Pnma LaYO3(001) on P42/mnm GeO2(110), fit 2 by r²SCAN+rVV10 => work of separation 2.71 J/m², shortest distance across 1.84 Å, interface dipole -3.70 eV
ZnS (110) [F-43m] with an YCu5 (10-10) [P6/mmm] overlayer by r²SCAN+rVV10 (remark: this method failed a lab check: work of separation) => work of separation 1.69 J/m²